DFT results

Compound  Symmetry  Case  Functional  Calculated widest band gap in the vicinity of the Fermi level [eV]  Calculated HOMO-LUMO gap [eV]
Cd5HgS4Te2  P1  Cd_i⁰ defect, 24-atom cell  hybrid DFT (HSE06)  1.093  1.093
HfSnPt2S8  Cm  -  HSE06+D3(BJ)  1.607  1.607